Computed values

With GGA-PBEsol, we obtain for ScNi6Zn [P-6m2] an E_form of -0.22 eV atom⁻¹.

Calculations on Hf2 Se8 Si1 Zr1 [P4̄2m, no. 111] with GAM yield an E_form of -0.43 eV atom⁻¹.

Calculations on Al1 Bi1 Br6 [R3̄, no. 148] with r²SCAN yield an E_form of -1.09 eV atom⁻¹.

Calculations on Ba3 F1 Ga1 O4 [I4/mcm, no. 140] with SevenNet-l3i5 (machine-learned potential) yield an E_form of -2.68 eV atom⁻¹.